Simulation summary

DFT (PBE) gives LuO3Y (R3c, #161) a unit cell dimension a of 5.718 Å, a c-axis lattice parameter of 14.98 Å, a crystal density of 7.329 g/cm^3 and a mean distance to the closest neighbouring atom of 2.196 Å.
DFT (PBEsol) predicts that the point defect Cu_Zn in PtYZn (I4mm, #107) (dopant: Cu, 20%) has a unit cell dimension a of 3.536 Å, a c-axis lattice parameter of 8.861 Å, a doped-site bond distance d_avg, averaged over the 14 nearest neighbours of 3.105 Å and a relative change in volume per atom of -0.784 %.
DFT (PBEsol) gives Na substituting for Li in Li6MgCl8 (I4/mmm) (1 in 12) a unit cell dimension a of 7.255 Å, a c-axis lattice parameter of 10.26 Å, a doped-site bond distance d_avg, averaged over the 6 nearest neighbours of 2.668 Å and a relative change in volume per atom of 2.715 %.
DFT (r2SCAN) gives an ultrathin sheet of PbSb2Te4 a unit cell dimension a of 4.377 Å, a mean distance to the closest neighbouring atom of 3.095 Å, a thickness between the outermost atoms of 11.21 Å and an average distance between Sb and its 6 nearest neighbours of 3.104 Å.